DFT results

Calculations on the C–C scission C2(a) → 2 C(a) on the Ru(0001) slab with harmonic transition-state theory on r2SCAN+rVV10//rev-vdW-DF2 (remark: the same calculation in rev-vdW-DF2 missed its lab check on barriers) yield a base-10 logarithm of the forward reaction rate constant in s⁻¹ at 200 °C of 0.9, a base-10 logarithm of the forward reaction rate constant in s⁻¹ at 300 °C of 3.0, a base-10 logarithm of the forward reaction rate constant in s⁻¹ at 400 °C of 4.5 and a 300 °C reverse rate constant per site at unit coverages, log10(k/s⁻¹) of -4.5. With LAK on r2SCAN geometries, we obtain for an O atom (neighbours Zn at 1.94 Å (which has 3 O), Zn at 1.94 Å (4 O), Zn at 2.01 Å (5 O), Zn at 2.18 Å (5 O); 2.71 Å from the defect) at an O vacancy holding two H (charge +1; as two H on metals; the missing O was bonded to 1 In and 3 Zn; nearest metals Zn at 1.9 Å, Zn at 2.1 Å, Zn at 2.2 Å, In at 2.4 Å and Zn at 3.0 Å) in a-InZnO (In:Zn = 1:3) (remark: a learned potential made the glass; the structure isn't a minimum in HSE06; this form is never the stable one in HSE06) a s contribution to the local spin moment in the PAW sphere of 0.001 electrons and a p-projected spin density integrated over the atomic PAW sphere of 0.065 electrons. Calculations on the gas-phase reaction CH3CH2SH + Si(OH)(OSiH3)3 → H2O + Si(OSiH3)3(SCH2CH3) (second reactant: a molecular model of a lone silanol; surface modeled: silica) with ωB97M-V//ωB97X-D3(BJ) (remark: not checked against measurements) yield a ΔHr(T = 298 K) of 53.1 kJ mol⁻¹, a Gibbs free energy of reaction at 100 °C and 1 bar of 71.4 kJ mol⁻¹, a Gibbs free energy of reaction at 200 °C and 1 bar of 76.8 kJ mol⁻¹, a Gibbs free energy of reaction at 300 °C and 1 bar of 82.3 kJ mol⁻¹ and a Gibbs free energy of reaction at 400 °C and 1 bar of 87.9 kJ mol⁻¹. Calculations on the reaction Sn (second layer) + Si (top layer) → Sn (top layer) + Si (second layer) (direct exchange between the top two layers; the two bonded atoms swap places directly, with no adatom or vacancy to help) on 2×1-reconstructed clean Si(001) surface at +1.5% biaxial in-plane strain (2.44 nm² cell) with HSE06-D3(BJ)//r2SCAN+rVV10 (remark: not checked against measurements; a bare dimer is flat rather than buckled in some state; on this stretched face a flat dimer may be lower) yield a reaction energy of -0.35 eV and a ΔE_rxn, product at the best site found of -0.59 eV.